## initially bare Si(100), with buckled dimers (p(2×2)), then modified (added H: 8.5 per nm²), recoil ejection of SiH2 from the surface, kick along the outward normal to the group SiH2 as a whole, which has 2 Si-Si bonds to the surface and whose Si lies 1.28 Å below the highest atom, 1.18 nm² cell at 0 K
r²SCAN results
remark: Bader's method divides the host's own bonds unreliably
atoms-in-molecules (AIM) charge on the kicked Si before the impulse: 1.22 e
mean Bader charge ⟨q_Si⟩ of its bonding partners before the recoil: 0.03 e